Calculated properties

| compound | space group | system | method | remark | formation energy [eV] |
|---|---|---|---|---|---|
| tetragonal ordered GaAs0.25Sb0.75 | P-4m2 | neutral Sb antisite on the As site (SbAs), 32-atom cell, from the pure elements | r2SCAN+D3(BJ) | - | 0.31 |
| tetragonal Ca6LaTe8 | I4/mmm | neutral La self-interstitial (La_i), 30-atom cell, from the pure elements | r2SCAN+SOC | doubtful: it includes the strain energy of another functional's geometry | -4.79 |
| monoclinic ordered Ga0.5Al1.5NAs | Pm | neutral Al antisite on the Ga site (AlGa), 32-atom cell, from the pure elements | DFT-LDA | doubtful: it includes the strain energy of another functional's geometry | -1.02 |
| tetragonal Sr2NbO4 | I4/mmm | neutral O vacancy (VO) (next to 1 Nb), 35-atom cell, from the pure elements | MACE-MPA-0 (machine-learned potential) | - | 5.98 |
| HfNi6Sn | P4/mmm | neutral Sn vacancy, 32-atom cell, from the pure elements | SevenNet-l3i5 (machine-learned potential) | - | 2.50 |
| tetragonal ordered MgGa4.5Al0.5 | P4/mmm | neutral Mg vacancy (VMg), 24-atom cell, from the pure elements | SCAN+rVV10 | doubtful: it includes the strain energy of another functional's geometry | 0.79 |
| cubic MgTiPtPd | F-43m | neutral Pt antisite on the Pd site (PtPd), 32-atom cell, from the pure elements | r2SCAN+rVV10+SOC | doubtful: it includes the strain energy of another functional's geometry | -0.45 |
| trigonal CdAl2SnO6 | P-3m1 | neutral O vacancy (VO) (next to 1 Al), 30-atom cell, from the pure elements | rev-vdW-DF2 | - | 2.23 |